Computed values

Crystal  Symmetry  Case  Method  Remark  Result
TiN(111), with a full layer of O in the places of the next N, and H on one O in three  -  F atom (in C4HF5, which has no bond to the surface; bonded to C; F-C 1.32 Å; one of 4 alike) of reacted hexafluorobutadiene (split into C4HF5 (with H from the slab, with no bond to the surface) and HF (with H from the slab, with no bond to the surface)), coverage 1.08 per nm²  RPBE ΔSCF on r2SCAN+rVV10 geometries  not checked against measurements; an idealized termination; other products may be lower  ΔE_B(F 1s) + Φ(adsorbate-free surface), relative to gaseous C₄F₆ F bonded to C at 1.31 Å -3.62 eV
wurtzite GaN  P63mc  Be on Ga's site next to F on N's site, charge -1, atom: F with 1 Be at 1.63 Å and 1 Ga at 1.97 Å, part of the defect  r2SCAN ΔSCF  such values missed their lab check, which had only other elements  F 1s XPS chemical shift vs. F on the N site (q = +2) -2.53 eV; initial-state component of the F 1s XPS chemical shift, referenced to fluorine substituting for nitrogen in the +2 charge state -2.94 eV; final-state contribution to the F 1s core-level shift relative to F on the N site in charge state +2 0.41 eV
AlN(10-10), with one OH on each top Al and one H on each top N  -  F atom (in F6W; bonded to W; one of 4 alike) of reacted WF6 (turned into F6OW (with O from the slab, on Al)), coverage 1.08 per nm²  HSE06 ΔSCF on r2SCAN+rVV10 geometries  not checked against measurements; the surface is metastable, as it has a lower form; other products may be lower  F 1s BE shift (reference: F attached to W in WF₆ vapor) -3.01 eV
pristine In₀.₅Ga₀.₅As (110) facet  -  F atom (bonded to As of the surface) of reacted XeF2 (split into Xe (with no bond to the surface), F (on Ga) and F (on As)), surface concentration Γ = 0.69 nm⁻²  HSE06 ΔSCF on r2SCAN+rVV10 geometries  not checked against measurements; the alloy is an ordered stand-in; other products may be lower  F 1s BE shift (reference: F attached to Xe in XeF₂ vapor) -2.05 eV
bare monoclinic HfO2(001)  -  F atom (in C4F4; bonded to C, and to Hf of the surface) of reacted hexafluorobutadiene (split into C4F4 (on Hf and O) and 2 × F (on Hf)), coverage 0.95 per nm²  HSE06 ΔSCF on r2SCAN+rVV10 geometries  not checked against measurements; the surface is metastable, as it has a lower form; other products may be lower  core-level F 1s binding-energy shift relative to F bonded to C in gaseous C₄F₆, F-C 1.31 Å -3.26 eV
bare W(110)  -  F atom (bonded to 2 W of the surface; one of 3 alike) of the adsorbed product of the step WF4* → WF3* + F* (earlier: WF6 dissociates at its bond to F, then the fragment gives F to the face), coverage 0.88 per nm²  RPBE ΔSCF on r2SCAN+rVV10 geometries  not checked against measurements; the product may have lower forms  F 1s binding energy shift relative to F bonded to W in gas-phase WF₆ (work function of the adsorbate-free surface added) -4.04 eV
clean α-Al₂O₃(0001) surface  -  F atom (bonded to Ta; one of 2 alike) of intact adsorbed TaF5, surface concentration Γ = 0.73 nm⁻²  HSE06 ΔSCF on r2SCAN+rVV10 geometries  not checked against measurements  F 1s core-level shift vs. the mean of the 5 F atoms bonded to Ta in gas-phase TaF₅ -3.30 eV
bare β-Si3N4(0001)  -  F atom (bonded to C; one of 3 alike) of intact adsorbed CF4, coverage 0.67 per nm²  HSE06 ΔSCF on r2SCAN+rVV10 geometries  not checked against measurements; the surface is metastable, as it has a lower form; at best metastable, as a reacted form is lower; less sure, as electrons probably drifted into a level that the hole pulls down  F 1s BE shift (reference: F attached to C in CF₄ vapor) 0.40 eV
4H-SiC  -  F–Ge defect pair (F_C–Ge_Si), 4H polytype, charge +3, on the C site with 4 Si at 1.88 to 1.90 Å and the Si site with 4 C at 1.89 to 1.90 Å, atom: F with 3 Si at 1.86 to 2.29 Å and 1 Ge at 2.36 Å, part of the defect  r2SCAN ΔSCF  such values missed their lab check, which had only other elements  F 1s XPS chemical shift vs. F on the C site (q = +1) 0.83 eV; initial-state component of the F 1s XPS chemical shift, referenced to fluorine substituting for carbon in the +1 charge state 1.31 eV; final-state contribution to the F 1s core-level shift relative to F on the C site in charge state +1 -0.48 eV
Si0.5Ge0.5(100)-(2×1), with one H on each dimer atom  -  F atom (bonded to Si of the surface; F-surface Si 1.62 Å; one of 2 alike) of reacted ClF3 (split into Cl (on Si) and 3 × F (on Si)), coverage 0.82 per nm²  r2SCAN ΔSCF on r2SCAN+rVV10 geometries  not checked against measurements; one random arrangement of the alloy; other products may be lower  F 1s core-level shift vs. the mean of the 3 F atoms bonded to Cl in gas-phase ClF₃ -2.97 eV; ΔE_IS(F 1s) relative to F bonded to Cl in gaseous ClF₃, averaged over 3 such F atoms -1.45 eV; CLS_FS of F 1s with respect to F bonded to Cl in gaseous ClF₃, a mean over 3 such atoms -1.52 eV
bare wurtzite ZnO(10-10)  -  F atom (bonded to 2 Zn of the surface) of reacted HF (split into F (on Zn) and H (on O)), coverage 0.75 per nm²  PBEsol ΔSCF on r2SCAN+rVV10 geometries  not checked against measurements; other products may be lower  F 1s BE shift (reference: F attached to H in HF vapor) -5.41 eV
α-cristobalite SiO2(101) with 4.9 single silanols per nm²  -  F atom (bonded to P; one of 5 alike) of intact adsorbed PF5, coverage 0.61 per nm²  HSE06 ΔSCF on r2SCAN+rVV10 geometries  not checked against measurements; at best metastable, as a reacted form is lower  F 1s core-level shift vs. the mean of the 5 F atoms bonded to P in gas-phase PF₅ -1.75 eV
clean β-Ga₂O₃(010) slab  -  F atom (bonded to C; F-C 1.33 Å; one of 3 alike) of intact adsorbed hexafluoroacetylacetone (enol), surface concentration Γ = 0.73 nm⁻²  r2SCAN ΔSCF on r2SCAN+rVV10 geometries  not checked against measurements; the surface is metastable, as it has a lower form; at best metastable, as a reacted form is lower; a bond of the surface opens  core-level F 1s binding-energy shift (relative to F bonded to C in gaseous Hhfac, F-C 1.35 Å) -0.63 eV; initial-state part of the F 1s shift (relative to F bonded to C in gaseous Hhfac, F-C 1.35 Å) 0.18 eV; final-state (screening) part of the F 1s shift (relative to F bonded to C in gaseous Hhfac, F-C 1.35 Å) -0.81 eV
(NH₂ + H)/Si(100)-(2×1) (one pair per dimer, all NH₂ on one side of the row)  -  F atom (in C5H2F6O2; bonded to C; one of 6 alike) of reacted hexafluoroacetylacetone (enol) (inserted into a surface Si-Si bond), surface concentration Γ = 0.85 nm⁻²  r2SCAN ΔSCF on r2SCAN+rVV10 geometries  not checked against measurements; other products may be lower  F 1s chemical shift relative to F bonded to C in gas-phase Hhfac, mean over 6 alike atoms -2.29 eV; initial-state part of the F 1s shift (relative to F bonded to C in gaseous Hhfac, a mean over 6 such atoms) -0.81 eV; final-state (screening) part of the F 1s shift (relative to F bonded to C in gaseous Hhfac, a mean over 6 such atoms) -1.48 eV
zircon-type HfSiO₄  -  Al–F defect pair (Al_Si–F_O), charge 0, atom: F with 1 Al at 1.76 Å and 2 Hf at 2.18 to 2.43 Å, part of the defect  PBEsol ΔSCF on r2SCAN geometries  such values missed their lab check, which had only other elements  F 1s XPS chemical shift vs. F on the O site (q = +1) -1.10 eV
bare h-La₂O₃(0001)  -  F atom (bonded to 3 La of the surface; F-surface La 2.38 to 2.65 Å) of reacted hexafluorobutadiene (split into 3 × F (on La) and C4F3 (on La and O)), surface concentration Γ = 0.83 nm⁻²  PBEsol ΔSCF on r2SCAN+rVV10 geometries  not checked against measurements; other products may be lower; a little less sure, as it converged slowly  core-level F 1s binding-energy shift relative to F bonded to C in gaseous C₄F₆, F-C 1.31 Å -5.86 eV
bare NiSi(010), in the setting Pnma, whose b is the shortest axis  -  F atom (bonded to Ta; F-Ta 1.84 Å) of intact adsorbed TaF5, coverage 0.89 per nm²  RPBE ΔSCF on r2SCAN+rVV10 geometries  not checked against measurements; the thin slab distorts; the surface is metastable, as it has a lower form; partly dissociated, with a bond stretched by over 18%; at best metastable, as a reacted form is lower  ΔE_B(F 1s) + Φ(adsorbate-free surface), relative to the average over 5 F bonded to Ta in gaseous TaF₅ -2.72 eV
clean anatase-TiO₂(101) slab  -  F atom (bonded to C, and to Ti of the surface) of intact adsorbed CHF3, surface concentration Γ = 0.86 nm⁻²  HSE06 ΔSCF on r2SCAN+rVV10 geometries  not checked against measurements  F 1s BE shift (reference: F attached to C in CHF₃ vapor) -1.14 eV
hydroxylated bixbyite In2O3(111), with 3.4 bridging OH per nm²  -  F atom (bonded to 3 In of the surface) of reacted MoF6 (split into F5MoO (with O from the slab, on In) and F (on In)), coverage 0.56 per nm²  HSE06 ΔSCF on r2SCAN+rVV10 geometries  not checked against measurements; other products may be lower  F 1s BE shift (reference: F attached to Mo in MoF₆ vapor) -4.11 eV
bare C54-phase TiSi₂(001)  -  F atom (bonded to Si) of intact adsorbed SiF2, surface concentration Γ = 0.64 nm⁻²  RPBE ΔSCF on r2SCAN+rVV10 geometries  not checked against measurements; the thin slab distorts; the surface is metastable, as it has a lower form; a bond of the surface opens  F 1s binding energy shift relative to F bonded to Si in gas-phase SiF₂ (work function of the adsorbate-free surface added) -3.49 eV
pristine GaAs (110) facet  -  F atom (bonded to As of the surface) of reacted F2 (split into F (on As) and F (on Ga)), surface concentration Γ = 0.74 nm⁻²  HSE06 ΔSCF on r2SCAN+rVV10 geometries  not checked against measurements; other products may be lower  F 1s core-electron binding energy shift (ΔCEBE) relative to F bound to F in an isolated F₂ molecule -7.43 eV
clean m-ZrO₂(1̄11)  -  F atom (bonded to 2 Zr of the surface) of reacted hexafluorobutadiene (split into C4F4 (on O and Zr) and 2 × F (on Zr)), surface concentration Γ = 0.75 nm⁻²  r2SCAN ΔSCF on r2SCAN+rVV10 geometries  not checked against measurements; other products may be lower  core-level F 1s binding-energy shift relative to F bonded to C in gaseous C₄F₆, F-C 1.35 Å -4.68 eV; initial-state part of the F 1s shift (relative to F bonded to C in gaseous C4F6, F-C 1.35 Å) -2.47 eV; final-state (screening) part of the F 1s shift (relative to F bonded to C in gaseous C4F6, F-C 1.35 Å) -2.21 eV
HfZrO4  Pc  F on O's site next to La on Hf's site, polar orthorhombic phase, Hf and Zr in alternate (001) planes, charge 0, on the O site with 2 Hf at 2.04 to 2.13 Å and 1 Zr at 2.17 Å, atom: F with 1 Hf at 2.10 Å, 1 Zr at 2.26 Å, 1 La at 2.44 Å and 3 O at 2.57 to 2.71 Å, part of the defect  PBEsol ΔSCF on r2SCAN geometries  such values missed their lab check, which had only other elements  F 1s XPS chemical shift vs. F on the O site (q = +1) -0.17 eV
ZrSiO4  I41/amd  F on O's site next to interstitial H, charge 0, atom: F with 1 Si at 2.12 Å, 2 Zr at 2.19 to 2.25 Å and 7 O at 2.37 to 2.74 Å, part of the defect  PBEsol ΔSCF on r2SCAN geometries  such values missed their lab check, which had only other elements  F 1s XPS chemical shift vs. F on the O site (q = +1) -2.96 eV
bare Cu(111)  -  F atom (bonded to I, and to Cu of the surface; F-I 2.01 Å, F-surface Cu 2.27 Å; one of 2 alike) of intact adsorbed IF5, coverage 1.14 per nm²  RPBE ΔSCF on r2SCAN+rVV10 geometries  not checked against measurements; partly dissociated, with a bond stretched by over 18%  ΔE_B(F 1s) + Φ(adsorbate-free surface), relative to the average over 5 F bonded to I in gaseous IF₅ -4.58 eV
clean amorphous InGaZnO₄  -  F atom (in C5HF6O2; bonded to C; one of 6 alike) of reacted hexafluoroacetylacetone (enol) (split into C5HF6O2 (on In and Zn) and H (on O)), surface concentration Γ = 0.86 nm⁻²  PBEsol ΔSCF on r2SCAN+rVV10 geometries  not checked against measurements; one small patch, and a learned potential made the glass; other products may be lower  F 1s chemical shift relative to F bonded to C in gas-phase Hhfac, mean over 6 alike atoms -0.84 eV
Pt(111) (clean surface)  -  F atom (bonded to Pt of the surface; one of 2 alike) of reacted F2 (split into 2 × F (on Pt)), surface concentration Γ = 0.94 nm⁻²  PBEsol ΔSCF on r2SCAN+rVV10 geometries  not checked against measurements; other products may be lower  F 1s XPS BE shift (ref. F bonded to F in F₂ gas, adsorbate-free surface WF added) -9.57 eV
Rh(111) (clean surface)  -  F atom (bonded to C; one of 6 alike) of intact adsorbed hexafluoroacetylacetone (enol), surface concentration Γ = 1.01 nm⁻²  PBEsol ΔSCF on r2SCAN+rVV10 geometries  not checked against measurements  core-level F 1s binding-energy shift (relative to F bonded to C in gaseous Hhfac, a mean over 6 such atoms, after adding the adsorbate-free surface's work function) -2.29 eV
hydroxylated cubic bixbyite Y₂O₃(111) (3.1 bridging OH/nm²)  -  F atom (in C2F3O2; bonded to C, and to Y of the surface) of the adsorbed product of the step OH* + CF3COOH → O2CCF3* + H2O, surface concentration Γ = 0.52 nm⁻²  HSE06 ΔSCF on r2SCAN+rVV10 geometries  not checked against measurements; the product may have lower forms  F 1s BE shift (reference: F attached to C in CF₃COOH vapor) -1.57 eV
(2×2)-O/Ru(0001) (0.25 ML, hcp hollow)  -  F atom (bonded to 2 Ru of the surface) of reacted hexafluorobutadiene (split into F (on Ru) and C4F5 (on O and Ru)), surface concentration Γ = 0.99 nm⁻²  PBEsol ΔSCF on r2SCAN+rVV10 geometries  not checked against measurements; other products may be lower  ΔE_B(F 1s) + Φ(adsorbate-free surface), relative to gaseous C₄F₆ F bonded to C at 1.31 Å -6.42 eV
clean Ge(100)-p(2×2) surface with asymmetric dimers  -  F atom (in F4W; bonded to W; F-W 1.93 Å; one of 2 alike) of the adsorbed product of the step WF5* → WF4* + F* (earlier: WF6 dissociates at its bond to F), surface concentration Γ = 0.78 nm⁻²  HSE06 ΔSCF on r2SCAN+rVV10 geometries  not checked against measurements; the product may have lower forms; less sure, as electrons probably drifted into a level that the hole pulls down  F 1s BE shift (reference: F attached to W in WF₆ vapor) -4.96 eV
cubic CaF₂  -  O–F defect pair (O_F–Fᵢ), charge 0, atom: F with 1 O at 1.48 Å and 3 Ca at 2.46 to 2.47 Å, part of the defect  r2SCAN ΔSCF  such values missed their lab check, which had only other elements; the ground state's spin is unsure; less sure, as charge may have moved towards the hole  ΔE_B(F 1s) relative to the perfect crystal 2.38 eV; final-state contribution to the F 1s core-level shift relative to the perfect crystal -0.95 eV